Relaxed structures from a DFT study of W substituting for Al at the (211) twin boundary in θ-CuAl2

They can include metastable forms and reference structures, such as a clean host or a free molecule. Learned potentials proposed many of the starting structures, and made any amorphous part.

A periodic cell (95 Al, 48 Cu and 1 W atoms), relaxed in r2SCAN with the first 24 atoms held:
144
Lattice="6.8402 -4.8015 0 1.689 9.603 0 0 0 28.1067" pbc="T T T"
Cu 1.464 2.077 0.713
Cu 2.308 6.878 0.713
Al 4.456 -0.753 1.02
Al 5.3 4.048 1.02
Al 5.98 -3.622 1.318
Al 6.825 1.18 1.318
Al 1.536 -0.371 1.495
Al 2.381 4.43 1.495
Al 3.8 1.877 1.702
Al 4.644 6.678 1.702
Cu 6.787 -1.255 1.821
Cu 7.631 3.546 1.821
Cu 1.587 2.341 26.371
Cu 2.431 7.142 26.371
Al 5.429 0.671 26.752
Al 6.273 5.473 26.752
Al 0.71 0.084 27.033
Al 1.554 4.885 27.033
Al 2.979 -1.721 27.088
Al 3.823 3.08 27.088
Al 6.177 -1.979 27.387
Al 7.022 2.823 27.387
Cu 3.087 0.707 27.653
Cu 3.932 5.509 27.653
Cu 5.321 0.293 3.054
Cu 6.168 5.095 3.055
Al 1.454 2.053 3.261
Al 2.302 6.85 3.264
Al 5.313 -2.194 3.708
Al 2.999 -0.578 3.673
Al 6.147 2.61 3.708
Al 3.844 4.227 3.68
Al 7.632 -0.09 4.005
Al 8.479 4.709 4.005
Cu 3.793 1.748 4.239
Cu 4.652 6.554 4.245
Cu 2.291 3.205 5.411
Cu 3.143 8.016 5.397
Al 5.292 0.202 5.597
Al 6.147 5.022 5.614
Al 6.791 -2.444 5.936
Al 7.646 2.36 5.924
Al 2.308 0.74 6.079
Al 3.155 5.547 6.061
Al 4.652 2.895 6.328
Al 3.805 -1.915 6.367
Cu 7.627 -0.119 6.543
Cu 8.482 4.687 6.55
Cu 6.12 1.343 7.698
Cu 5.314 -3.444 7.751
Al 2.268 3.127 7.945
Al 3.148 7.953 7.95
Al 3.793 0.486 8.324
Al 6.96 3.672 8.332
Al 4.649 5.298 8.283
Al 6.153 -1.115 8.395
Al 1.632 5.837 8.633
Al 0.795 0.98 8.711
Cu 3.796 -1.993 8.931
Cu 4.625 2.816 8.862
Cu 3.105 4.284 9.998
Cu 2.31 -0.553 10.13
Al 6.138 1.341 10.237
Al 5.235 -3.597 10.294
Al 1.629 8.193 10.524
Al 0.852 3.385 10.645
Al 3.184 1.857 10.786
Al 3.987 6.521 10.778
Al 4.668 -0.801 11.008
Al 5.358 3.941 11.095
Cu 0.768 0.874 11.232
Cu 1.597 5.752 11.152
Cu 6.06 -2.374 12.319
Cu 6.964 2.449 12.319
Al 2.269 -0.685 12.698
W 3.083 4.116 12.682
Al 7.887 4.706 12.997
Al 5.511 6.479 13.043
Al 7.161 -0.119 13.07
Al 4.704 1.812 13.074
Al 1.56 1.995 13.249
Al 2.38 6.689 13.301
Cu 4.66 -0.681 13.561
Cu 5.564 4.085 13.668
Cu 6.28 -2.056 14.767
Cu 7.108 2.639 14.779
Al 4.039 5.466 15.031
Al 3.267 0.71 15.078
Al 1.903 3.618 15.213
Al 2.602 8.355 15.353
Al 6.201 0.328 15.594
Al 7.045 5.141 15.551
Al 3.893 -1.938 15.723
Cu 0.937 1.225 15.811
Al 4.754 2.876 15.779
Cu 1.756 6.036 15.964
Cu 2.384 -0.334 17.105
Cu 3.229 4.485 17.137
Al 6.247 -2.084 17.303
Al 7.099 2.73 17.358
Al 4.703 0.545 17.75
Al 2.403 2.166 17.694
Al 5.561 5.344 17.726
Al 3.245 6.963 17.791
Al 0.082 0.089 18.045
Al 0.911 4.843 18.094
Cu 3.898 -1.795 18.29
Cu 4.751 3.023 18.317
Cu 5.417 -3.226 19.467
Cu 6.256 1.567 19.488
Al 2.408 -0.237 19.657
Al 3.255 4.567 19.679
Al 0.923 2.427 19.966
Al 1.748 7.223 20.009
Al 5.398 -0.767 20.113
Al 6.243 4.043 20.125
Al 3.902 1.877 20.42
Al 4.744 6.688 20.416
Cu 0.07 0.107 20.614
Cu 0.908 4.896 20.643
Cu 2.409 3.426 21.789
Cu 3.252 8.242 21.791
Al 5.416 -3.146 22.019
Al 6.257 1.652 22.032
Al 3.914 -0.504 22.352
Al 1.576 1.108 22.416
Al 4.755 4.297 22.359
Al 2.423 5.909 22.417
Al 6.901 -1.014 22.767
Al 7.744 3.792 22.757
Cu 3.916 1.965 22.964
Cu 4.759 6.771 22.959
Cu 5.4 0.529 24.177
Cu 6.248 5.331 24.169
Al 2.417 3.494 24.325
Al 3.258 8.3 24.323
Al 6.897 -3.396 24.608
Al 7.742 1.407 24.607
Al 4.529 -1.8 24.819
Al 5.371 3.004 24.816
Al 3.069 0.803 25.09
Al 3.913 5.602 25.084
Cu 6.91 -0.913 25.311
Cu 7.751 3.889 25.313

A slab (95 Al, 48 Cu and 1 W atoms), relaxed in r2SCAN with the first 24 atoms held:
144
Lattice="6.8402 -4.8015 0 1.689 9.603 0 0 0 39.64" pbc="T T F"
Cu 1.571 2.317 17.955
Cu 2.416 7.118 17.955
Al 5.417 0.649 18.338
Al 6.262 5.45 18.338
Al 0.703 0.057 18.611
Al 1.547 4.858 18.611
Al 2.96 -1.743 18.666
Al 3.805 3.059 18.666
Al 6.166 -2.003 18.966
Al 7.01 2.799 18.966
Cu 3.075 0.682 19.226
Cu 3.92 5.484 19.226
Cu 1.445 2.041 20.403
Cu 2.289 6.843 20.403
Al 4.431 -0.789 20.708
Al 5.276 4.013 20.708
Al 5.963 -3.666 20.989
Al 6.808 1.135 20.989
Al 1.511 -0.405 21.178
Al 2.356 4.396 21.178
Al 3.778 1.839 21.382
Al 4.623 6.64 21.382
Cu 6.763 -1.296 21.505
Cu 7.607 3.505 21.505
Cu 6.273 -1.972 6.476
Cu 7.118 2.829 6.475
Al 3.36 1.129 6.88
Al 4.205 5.93 6.88
Al 6.204 0.478 6.977
Al 1.709 3.535 7.049
Al 7.049 5.278 6.98
Al 2.554 8.337 7.049
Al 4.052 -1.523 7.243
Al 4.897 3.279 7.242
Cu 0.912 1.22 7.47
Cu 1.758 6.022 7.469
Cu 2.39 -0.256 8.718
Cu 3.235 4.545 8.718
Al 6.267 -2.081 8.966
Al 7.111 2.722 8.964
Al 4.766 0.57 9.296
Al 5.611 5.372 9.297
Al 2.397 2.204 9.422
Al 3.242 7.006 9.421
Al 0.069 0.076 9.652
Al 0.914 4.878 9.651
Cu 3.917 -1.745 9.846
Cu 4.761 3.057 9.845
Cu 5.396 -3.217 11.07
Cu 6.241 1.585 11.067
Al 2.409 -0.235 11.266
Al 3.254 4.567 11.267
Al 0.893 2.428 11.589
Al 1.736 7.23 11.588
Al 5.387 -0.744 11.684
Al 6.232 4.056 11.683
Al 3.904 1.906 11.99
Al 4.748 6.709 11.991
Cu 0.054 0.098 12.215
Cu 0.898 4.899 12.215
Cu 2.397 3.429 13.382
Cu 3.241 8.231 13.38
Al 5.399 -3.158 13.614
Al 6.243 1.643 13.612
Al 3.896 -0.513 13.929
Al 4.74 4.289 13.931
Al 1.566 1.105 13.998
Al 2.409 5.908 13.998
Al 6.889 -1.024 14.344
Al 7.733 3.777 14.343
Cu 3.904 1.957 14.548
Cu 4.747 6.76 14.55
Cu 5.388 0.512 15.748
Cu 6.232 5.314 15.747
Al 2.402 3.475 15.912
Al 3.246 8.276 15.912
Al 6.879 -3.411 16.191
Al 7.724 1.391 16.191
Al 4.512 -1.811 16.403
Al 5.356 2.988 16.404
Al 3.06 0.784 16.671
Al 3.904 5.585 16.671
Cu 6.894 -0.929 16.896
Cu 7.738 3.872 16.894
Cu 5.304 0.259 22.738
Cu 6.147 5.056 22.738
Al 1.442 2.01 22.949
Al 2.283 6.821 22.95
Al 5.28 -2.232 23.375
Al 2.98 -0.619 23.36
Al 6.133 2.573 23.379
Al 3.822 4.178 23.367
Al 7.631 -0.135 23.664
Al 8.468 4.671 23.697
Cu 3.784 1.71 23.932
Cu 4.626 6.507 23.928
Cu 2.279 3.16 25.117
Cu 3.133 7.966 25.107
Al 5.285 0.171 25.288
Al 6.139 4.956 25.279
Al 6.767 -2.496 25.559
Al 7.645 2.327 25.604
Al 2.305 0.706 25.755
Al 3.135 5.496 25.753
Al 3.805 -1.96 26.029
Al 4.638 2.853 26.041
Cu 7.627 -0.147 26.188
Cu 1.663 9.449 26.279
Cu 5.293 -3.525 27.392
Cu 6.154 1.319 27.375
Al 2.334 3.124 27.698
Al 3.138 7.893 27.677
Al 6.071 -1.161 27.914
Al 3.808 0.457 27.948
Al 4.678 5.224 27.977
Al 7.027 3.612 28.053
Al 0.856 0.998 28.429
Al 1.652 5.702 28.389
Cu 3.794 -2.043 28.54
Cu 4.719 2.756 28.604
Cu 2.408 -0.572 29.808
Cu 3.251 4.278 29.817
Al 5.408 -3.484 29.984
Al 6.238 1.207 29.991
W 0.686 3.415 30.008
Al 1.706 8.18 30.233
Al 3.057 1.822 30.253
Al 4.123 6.568 30.38
Al 4.776 -0.935 30.682
Al 5.601 3.908 30.689
Cu 1.734 5.775 30.935
Cu 0.815 0.849 30.967
Cu 7.043 2.375 32.209
Cu 6.185 -2.462 32.251
Al 2.552 -0.291 32.394
Al 3.34 4.511 32.418
Al 7.026 -0.154 32.475
Al 4.634 1.63 32.561
Al 1.803 2.377 32.621
Al 7.837 4.681 32.668
Al 5.522 6.44 32.736
Al 2.678 7.159 32.772
Cu 4.75 -0.784 33.19
Cu 5.542 3.977 33.165

A slab (95 Al, 48 Cu and 1 W atoms), relaxed in r2SCAN with the first 24 atoms held:
144
Lattice="6.8402 -4.8015 0 1.689 9.603 0 0 0 39.64" pbc="T T F"
Cu 1.571 2.317 17.955
Cu 2.416 7.118 17.955
Al 5.417 0.649 18.338
Al 6.262 5.45 18.338
Al 0.703 0.057 18.611
Al 1.547 4.858 18.611
Al 2.96 -1.743 18.666
Al 3.805 3.059 18.666
Al 6.166 -2.003 18.966
Al 7.01 2.799 18.966
Cu 3.075 0.682 19.226
Cu 3.92 5.484 19.226
Cu 1.445 2.041 20.403
Cu 2.289 6.843 20.403
Al 4.431 -0.789 20.708
Al 5.276 4.013 20.708
Al 5.963 -3.666 20.989
Al 6.808 1.135 20.989
Al 1.511 -0.405 21.178
Al 2.356 4.396 21.178
Al 3.778 1.839 21.382
Al 4.623 6.64 21.382
Cu 6.763 -1.296 21.505
Cu 7.607 3.505 21.505
Cu 6.271 -1.974 6.479
Cu 7.115 2.826 6.478
Al 3.358 1.125 6.882
Al 4.203 5.926 6.883
Al 6.202 0.475 6.982
Al 7.047 5.276 6.983
Al 1.708 3.533 7.051
Al 2.55 8.335 7.052
Al 4.05 -1.527 7.247
Al 4.894 3.274 7.246
Cu 0.911 1.219 7.472
Cu 1.756 6.02 7.471
Cu 2.389 -0.258 8.72
Cu 3.233 4.543 8.721
Al 6.266 -2.081 8.969
Al 7.11 2.719 8.968
Al 4.764 0.569 9.299
Al 5.608 5.37 9.3
Al 2.396 2.202 9.422
Al 3.24 7.004 9.422
Al 0.068 0.075 9.654
Al 0.913 4.877 9.654
Cu 3.915 -1.746 9.848
Cu 4.759 3.055 9.848
Cu 5.395 -3.219 11.071
Cu 6.239 1.583 11.071
Al 2.408 -0.237 11.269
Al 3.252 4.564 11.27
Al 0.891 2.426 11.59
Al 1.736 7.227 11.589
Al 5.386 -0.746 11.686
Al 6.23 4.055 11.686
Al 3.902 1.904 11.992
Al 4.747 6.706 11.993
Cu 0.053 0.095 12.217
Cu 0.896 4.897 12.218
Cu 2.395 3.426 13.382
Cu 3.24 8.227 13.382
Al 5.397 -3.162 13.614
Al 6.242 1.641 13.616
Al 3.894 -0.515 13.931
Al 4.739 4.287 13.931
Al 1.564 1.103 14.001
Al 2.409 5.904 13.999
Al 6.887 -1.027 14.345
Al 7.732 3.775 14.345
Cu 3.902 1.956 14.552
Cu 4.747 6.758 14.553
Cu 5.386 0.51 15.749
Cu 6.231 5.31 15.747
Al 2.4 3.474 15.912
Al 3.246 8.276 15.913
Al 6.877 -3.412 16.194
Al 7.722 1.389 16.193
Al 4.511 -1.814 16.407
Al 5.357 2.987 16.405
Al 3.058 0.782 16.673
Al 3.904 5.583 16.673
Cu 6.893 -0.931 16.895
Cu 7.738 3.871 16.896
Cu 5.308 0.257 22.738
Cu 6.149 5.058 22.741
Al 1.439 2.014 22.953
Al 2.273 6.814 22.957
Al 5.286 -2.226 23.384
Al 2.98 -0.604 23.369
Al 6.126 2.572 23.377
Al 3.824 4.188 23.36
Al 7.614 -0.143 23.701
Al 8.454 4.68 23.692
Cu 3.778 1.717 23.915
Cu 4.624 6.526 23.915
Cu 2.278 3.159 25.113
Cu 3.103 7.995 25.073
Al 5.272 0.167 25.288
Al 6.124 5.002 25.29
Al 6.765 -2.466 25.626
Al 7.626 2.321 25.611
Al 3.111 5.527 25.711
Al 2.314 0.702 25.791
Al 3.763 -1.929 26.035
Al 4.639 2.863 26.006
Cu 7.626 -0.167 26.257
Cu 8.465 4.67 26.259
Cu 5.279 -3.461 27.427
Cu 6.096 1.308 27.376
Al 3.086 7.927 27.637
Al 2.279 3.096 27.694
Al 4.607 5.3 27.91
Al 6.92 3.655 27.99
Al 6.097 -1.14 28.086
Al 3.746 0.508 28.08
Al 0.774 0.991 28.434
Al 1.55 5.806 28.368
Cu 4.629 2.868 28.509
Cu 3.732 -1.989 28.552
Cu 3.081 4.341 29.724
Cu 2.156 -0.583 29.827
Al 5.156 -3.534 29.98
Al 6.006 1.304 29.964
Al 1.466 8.228 30.232
Al 0.851 3.36 30.267
Al 3.866 6.585 30.267
W 3.234 1.762 30.46
Al 4.5 -0.794 30.657
Al 5.333 3.846 30.721
Cu 0.633 0.937 30.943
Cu 1.476 5.796 30.921
Cu 5.949 -2.301 32.099
Cu 6.953 2.495 32.324
Al 3.087 4.297 32.271
Al 2.416 -0.137 32.45
Al 6.934 -0.063 32.635
Al 5.286 6.614 32.623
Al 4.55 1.805 32.73
Al 7.7 4.833 32.689
Al 2.583 7.214 32.667
Al 1.485 2.302 32.855
Cu 4.617 -0.645 33.223
Cu 5.37 4.178 33.19

A slab (95 Al, 48 Cu and 1 W atoms), relaxed in r2SCAN with the first 24 atoms held:
144
Lattice="6.8402 -4.8015 0 1.689 9.603 0 0 0 39.64" pbc="T T F"
Cu 1.571 2.317 17.955
Cu 2.416 7.118 17.955
Al 5.417 0.649 18.338
Al 6.262 5.45 18.338
Al 0.703 0.057 18.611
Al 1.547 4.858 18.611
Al 2.96 -1.743 18.666
Al 3.805 3.059 18.666
Al 6.166 -2.003 18.966
Al 7.01 2.799 18.966
Cu 3.075 0.682 19.226
Cu 3.92 5.484 19.226
Cu 1.445 2.041 20.403
Cu 2.289 6.843 20.403
Al 4.431 -0.789 20.708
Al 5.276 4.013 20.708
Al 5.963 -3.666 20.989
Al 6.808 1.135 20.989
Al 1.511 -0.405 21.178
Al 2.356 4.396 21.178
Al 3.778 1.839 21.382
Al 4.623 6.64 21.382
Cu 6.763 -1.296 21.505
Cu 7.607 3.505 21.505
Cu 6.273 -1.972 6.479
Cu 7.117 2.83 6.479
Al 3.361 1.129 6.886
Al 4.204 5.93 6.884
Al 6.204 0.477 6.985
Al 7.048 5.28 6.982
Al 1.708 3.536 7.053
Al 2.552 8.338 7.054
Al 4.051 -1.524 7.246
Al 4.896 3.279 7.248
Cu 0.912 1.221 7.473
Cu 1.756 6.023 7.473
Cu 2.39 -0.256 8.721
Cu 3.234 4.546 8.721
Al 6.265 -2.08 8.969
Al 7.111 2.721 8.97
Al 4.765 0.57 9.302
Al 5.61 5.372 9.3
Al 2.396 2.205 9.426
Al 3.241 7.006 9.425
Al 0.068 0.077 9.655
Al 0.913 4.878 9.654
Cu 3.915 -1.745 9.848
Cu 4.76 3.057 9.849
Cu 5.395 -3.217 11.071
Cu 6.24 1.585 11.072
Al 2.409 -0.235 11.269
Al 3.253 4.566 11.269
Al 0.891 2.428 11.592
Al 1.736 7.229 11.591
Al 5.387 -0.745 11.687
Al 6.231 4.057 11.687
Al 3.903 1.906 11.993
Al 4.747 6.707 11.993
Cu 0.053 0.097 12.218
Cu 0.898 4.899 12.218
Cu 2.397 3.428 13.382
Cu 3.241 8.23 13.382
Al 5.398 -3.16 13.615
Al 6.242 1.642 13.616
Al 3.895 -0.513 13.931
Al 4.739 4.288 13.933
Al 1.566 1.105 13.999
Al 2.411 5.906 13.999
Al 6.888 -1.026 14.344
Al 7.733 3.776 14.345
Cu 3.903 1.957 14.553
Cu 4.747 6.759 14.552
Cu 5.388 0.509 15.747
Cu 6.231 5.311 15.749
Al 2.402 3.475 15.912
Al 3.247 8.277 15.913
Al 6.879 -3.412 16.192
Al 7.723 1.39 16.193
Al 4.512 -1.815 16.406
Al 5.357 2.987 16.406
Al 3.06 0.782 16.673
Al 3.904 5.584 16.672
Cu 6.894 -0.93 16.896
Cu 7.739 3.872 16.895
Cu 5.305 0.254 22.745
Cu 6.148 5.054 22.736
Al 1.435 2.017 22.947
Al 2.284 6.813 22.942
Al 5.291 -2.234 23.391
Al 2.983 -0.621 23.351
Al 6.132 2.57 23.383
Al 3.828 4.187 23.359
Al 7.617 -0.127 23.685
Al 8.46 4.672 23.679
Cu 3.781 1.711 23.922
Cu 4.634 6.513 23.923
Cu 2.277 3.182 25.079
Cu 3.117 7.968 25.079
Al 5.263 0.162 25.301
Al 6.118 4.975 25.292
Al 6.779 -2.473 25.628
Al 7.62 2.322 25.618
Al 2.276 0.71 25.731
Al 3.128 5.511 25.746
Al 3.774 -1.964 26.042
Al 4.623 2.865 26.04
Cu 7.613 -0.142 26.242
Cu 8.452 4.654 26.206
Cu 5.268 -3.511 27.442
Cu 6.094 1.323 27.396
Al 2.313 3.185 27.633
Al 3.094 7.918 27.638
Al 6.085 -1.149 28.028
Al 3.778 0.48 27.974
Al 6.977 3.615 28.027
Al 4.603 5.28 27.996
Al 0.813 1.032 28.258
Al 1.595 5.802 28.401
Cu 3.759 -2.021 28.584
Cu 4.63 2.822 28.618
Cu 2.222 -0.506 29.715
Cu 3.137 4.296 29.83
Al 5.234 -3.538 30.005
Al 6.074 1.266 29.976
Al 0.749 3.491 30.208
Al 1.569 8.238 30.264
Al 3.107 1.809 30.365
Al 3.883 6.638 30.376
Al 4.498 -0.808 30.644
Cu 0.75 1.113 30.717
Al 5.449 3.927 30.808
Cu 1.532 5.746 30.944
Cu 5.909 -2.276 32.096
Al 2.111 -0.315 32.337
Cu 6.76 2.313 32.252
W 7.684 4.774 32.371
Al 3.036 4.336 32.462
Al 6.756 -0.077 32.581
Al 5.361 6.384 32.672
Al 4.29 1.737 32.822
Al 2.308 7.166 32.828
Al 1.32 2.204 32.894
Cu 4.375 -0.722 33.126
Cu 5.342 3.992 33.23

A slab (95 Al, 48 Cu and 1 W atoms), relaxed in r2SCAN with the first 24 atoms held:
144
Lattice="6.8402 -4.8015 0 1.689 9.603 0 0 0 39.64" pbc="T T F"
Cu 1.571 2.317 17.955
Cu 2.416 7.118 17.955
Al 5.417 0.649 18.338
Al 6.262 5.45 18.338
Al 0.703 0.057 18.611
Al 1.547 4.858 18.611
Al 2.96 -1.743 18.666
Al 3.805 3.059 18.666
Al 6.166 -2.003 18.966
Al 7.01 2.799 18.966
Cu 3.075 0.682 19.226
Cu 3.92 5.484 19.226
Cu 1.445 2.041 20.403
Cu 2.289 6.843 20.403
Al 4.431 -0.789 20.708
Al 5.276 4.013 20.708
Al 5.963 -3.666 20.989
Al 6.808 1.135 20.989
Al 1.511 -0.405 21.178
Al 2.356 4.396 21.178
Al 3.778 1.839 21.382
Al 4.623 6.64 21.382
Cu 6.763 -1.296 21.505
Cu 7.607 3.505 21.505
Cu 6.273 -1.973 6.477
Cu 7.117 2.829 6.476
Al 3.359 1.127 6.88
Al 4.205 5.93 6.883
Al 6.204 0.477 6.979
Al 1.709 3.535 7.05
Al 7.049 5.278 6.981
Al 2.552 8.337 7.05
Al 4.052 -1.523 7.244
Al 4.895 3.276 7.245
Cu 0.912 1.22 7.471
Cu 1.757 6.022 7.469
Cu 2.39 -0.257 8.719
Cu 3.234 4.545 8.718
Al 6.266 -2.08 8.967
Al 7.111 2.721 8.966
Al 4.766 0.571 9.298
Al 5.61 5.372 9.3
Al 2.397 2.204 9.422
Al 3.241 7.005 9.422
Al 0.068 0.077 9.653
Al 0.914 4.878 9.654
Cu 3.916 -1.745 9.847
Cu 4.761 3.057 9.847
Cu 5.396 -3.216 11.07
Cu 6.241 1.585 11.069
Al 2.409 -0.236 11.268
Al 3.253 4.566 11.267
Al 0.892 2.428 11.59
Al 1.736 7.229 11.589
Al 5.387 -0.743 11.684
Al 6.231 4.057 11.686
Al 3.904 1.906 11.992
Al 4.748 6.707 11.992
Cu 0.054 0.098 12.217
Cu 0.898 4.899 12.218
Cu 2.398 3.428 13.382
Cu 3.241 8.229 13.38
Al 5.398 -3.16 13.615
Al 6.244 1.642 13.615
Al 3.895 -0.512 13.931
Al 4.741 4.288 13.932
Al 1.566 1.104 13.999
Al 2.409 5.907 14
Al 6.889 -1.025 14.344
Al 7.734 3.777 14.344
Cu 3.904 1.958 14.551
Cu 4.748 6.76 14.553
Cu 6.232 5.312 15.749
Cu 5.387 0.511 15.75
Al 2.401 3.474 15.912
Al 3.245 8.277 15.911
Al 6.881 -3.412 16.192
Al 7.724 1.389 16.194
Al 4.513 -1.813 16.407
Al 5.358 2.987 16.406
Al 3.059 0.785 16.671
Al 3.904 5.584 16.672
Cu 6.894 -0.93 16.895
Cu 7.739 3.872 16.895
Cu 5.303 0.254 22.731
Cu 6.151 5.057 22.738
Al 1.434 2.009 22.947
Al 2.28 6.815 22.95
Al 5.287 -2.233 23.379
Al 2.983 -0.619 23.354
Al 6.131 2.57 23.385
Al 3.827 4.183 23.357
Al 7.612 -0.128 23.689
Al 8.458 4.669 23.691
Cu 3.783 1.708 23.919
Cu 4.629 6.51 23.926
Cu 2.27 3.159 25.088
Cu 3.126 7.976 25.084
Al 5.277 0.167 25.277
Al 6.135 4.976 25.291
Al 6.768 -2.488 25.62
Al 7.637 2.317 25.614
Al 3.121 5.5 25.734
Al 2.307 0.696 25.763
Al 3.786 -1.963 26.038
Al 4.635 2.85 26.011
Cu 7.601 -0.161 26.22
Cu 8.477 4.655 26.242
Cu 5.278 -3.512 27.438
Cu 6.119 1.314 27.398
Al 2.253 3.094 27.615
Al 3.115 7.926 27.646
Al 4.615 5.235 27.949
Al 6.086 -1.161 28.011
Al 3.776 0.444 27.996
Al 6.97 3.635 28.034
Al 1.609 5.8 28.341
Al 0.767 0.949 28.443
Cu 3.764 -2.026 28.569
Cu 4.623 2.784 28.554
Cu 3.041 4.255 29.701
Cu 2.256 -0.569 29.834
Al 5.303 -3.523 30.015
Al 6.144 1.337 29.975
Al 0.699 3.41 30.225
Al 3.156 1.748 30.348
Al 3.947 6.531 30.282
Al 1.565 8.22 30.254
Al 4.661 -0.88 30.636
Al 5.254 3.927 30.729
Cu 1.588 5.764 30.916
Cu 0.824 0.942 31.115
Cu 6.92 2.522 32.129
W 2.42 3.396 32.226
Cu 6.239 -2.262 32.276
Al 1.825 -1.275 32.362
Al 7.49 4.807 32.541
Al 5.586 6.613 32.622
Al 6.914 0.044 32.712
Al 4.658 1.851 32.728
Cu 4.318 -0.571 33.032
Al 2.996 5.8 33.012
Cu 4.973 4.259 33.091
Al 2.207 1.105 33.285

A slab (96 Al and 48 Cu atoms), relaxed in r2SCAN with the first 24 atoms held:
144
Lattice="6.8402 -4.8015 0 1.689 9.603 0 0 0 39.64" pbc="T T F"
Cu 1.571 2.317 17.955
Cu 2.416 7.118 17.955
Al 5.417 0.649 18.338
Al 6.262 5.45 18.338
Al 0.703 0.057 18.611
Al 1.547 4.858 18.611
Al 2.96 -1.743 18.666
Al 3.805 3.059 18.666
Al 6.166 -2.003 18.966
Al 7.01 2.799 18.966
Cu 3.075 0.682 19.226
Cu 3.92 5.484 19.226
Cu 1.445 2.041 20.403
Cu 2.289 6.843 20.403
Al 4.431 -0.789 20.708
Al 5.276 4.013 20.708
Al 5.963 -3.666 20.989
Al 6.808 1.135 20.989
Al 1.511 -0.405 21.178
Al 2.356 4.396 21.178
Al 3.778 1.839 21.382
Al 4.623 6.64 21.382
Cu 6.763 -1.296 21.505
Cu 7.607 3.505 21.505
Cu 6.271 -1.974 6.476
Cu 7.116 2.827 6.476
Al 3.359 1.128 6.885
Al 4.204 5.929 6.885
Al 6.203 0.476 6.981
Al 7.047 5.277 6.981
Al 1.705 3.534 7.053
Al 2.55 8.336 7.053
Al 4.051 -1.524 7.245
Al 4.896 3.277 7.245
Cu 0.911 1.219 7.472
Cu 1.756 6.021 7.472
Cu 2.389 -0.258 8.72
Cu 3.234 4.543 8.72
Al 6.265 -2.083 8.967
Al 7.11 2.719 8.967
Al 4.765 0.568 9.3
Al 5.609 5.369 9.3
Al 2.395 2.202 9.425
Al 3.24 7.003 9.425
Al 0.068 0.074 9.654
Al 0.913 4.876 9.654
Cu 3.915 -1.747 9.847
Cu 4.76 3.054 9.847
Cu 5.395 -3.219 11.071
Cu 6.24 1.583 11.071
Al 2.408 -0.238 11.269
Al 3.253 4.564 11.269
Al 0.891 2.425 11.591
Al 1.735 7.227 11.591
Al 5.386 -0.747 11.685
Al 6.231 4.054 11.685
Al 3.902 1.904 11.992
Al 4.747 6.706 11.992
Cu 0.052 0.095 12.217
Cu 0.897 4.896 12.217
Cu 2.397 3.426 13.382
Cu 3.241 8.228 13.382
Al 5.398 -3.161 13.615
Al 6.242 1.64 13.615
Al 3.895 -0.515 13.93
Al 4.739 4.286 13.93
Al 1.565 1.103 13.999
Al 2.409 5.904 13.999
Al 6.888 -1.027 14.344
Al 7.732 3.774 14.344
Cu 3.903 1.956 14.552
Cu 4.747 6.757 14.552
Cu 5.386 0.509 15.748
Cu 6.231 5.31 15.748
Al 2.401 3.474 15.912
Al 3.245 8.275 15.912
Al 6.879 -3.412 16.192
Al 7.723 1.389 16.192
Al 4.513 -1.815 16.405
Al 5.357 2.987 16.405
Al 3.059 0.781 16.673
Al 3.903 5.582 16.673
Cu 6.893 -0.93 16.895
Cu 7.738 3.871 16.895
Cu 5.307 0.255 22.738
Cu 6.152 5.056 22.738
Al 1.438 2.013 22.947
Al 2.283 6.814 22.947
Al 5.29 -2.232 23.385
Al 2.983 -0.615 23.352
Al 6.134 2.57 23.385
Al 3.828 4.187 23.352
Al 7.617 -0.128 23.689
Al 8.461 4.673 23.689
Cu 3.785 1.712 23.922
Cu 4.63 6.514 23.922
Cu 2.278 3.176 25.081
Cu 3.122 7.978 25.081
Al 5.284 0.174 25.291
Al 6.129 4.976 25.291
Al 6.78 -2.477 25.614
Al 7.625 2.325 25.614
Al 2.284 0.71 25.735
Al 3.128 5.512 25.735
Al 3.788 -1.951 26.026
Al 4.632 2.851 26.025
Cu 7.624 -0.151 26.242
Cu 8.469 4.65 26.242
Cu 5.285 -3.487 27.418
Cu 6.129 1.315 27.418
Al 2.288 3.131 27.645
Al 3.133 7.932 27.645
Al 6.121 -1.155 28.043
Al 3.779 0.475 27.961
Al 6.965 3.646 28.043
Al 4.624 5.276 27.961
Al 0.794 0.985 28.367
Al 1.639 5.787 28.367
Cu 3.784 -1.997 28.566
Cu 4.628 2.805 28.565
Cu 2.302 -0.522 29.793
Cu 3.147 4.279 29.792
Al 5.298 -3.506 29.982
Al 6.142 1.296 29.982
Al 0.783 3.427 30.214
Al 1.628 8.229 30.213
Al 3.152 1.793 30.337
Al 3.997 6.595 30.337
Al 4.653 -0.862 30.668
Al 5.498 3.94 30.668
Cu 0.777 0.966 30.917
Cu 1.622 5.767 30.917
Cu 6.141 -2.359 32.166
Cu 6.985 2.443 32.166
Al 2.437 -0.303 32.393
Al 3.282 4.499 32.392
Al 6.939 -0.043 32.59
Al 7.783 4.758 32.59
Al 4.592 1.699 32.653
Al 5.437 6.501 32.653
Al 1.747 2.347 32.757
Al 2.59 7.15 32.756
Cu 4.661 -0.749 33.157
Cu 5.505 4.052 33.157
